Simulation summary

crystal & space group & theory & v_t (polycrystal) [km/s] & Debye temperature derived from elastic moduli [K] \\
\hline
cubic Mn4Rh4Bi3Sb & P-43m & SevenNet-l3i5 (machine-learned potential) & 1.707 & 210.7 \\
orthorhombic Hf2ZrN & Cmmm & PBEsol & 2.546 & 327.5 \\